compound  space group  method  volume per atom [Å3/atom]
Pd₃Cd  Pm-3m, cubic  PBEsol  15.5
MnAl₃  P4₂/mnm, tetragonal  PBEsol  15.9